{"formula": "low-cristobalite SiO2 (101) facet terminated by single silanols at 4.9/nm²", "case": "reacted Hf(OEt)4 (turned into C8H21HfO4 (with H from the slab, on O)), 0.61 nm⁻² coverage", "xc": "r2SCAN on r2SCAN+rVV10 geometries", "remark": "other products may be lower", "ΔE_vac relative to the adsorbate-free surface [eV]": -0.29}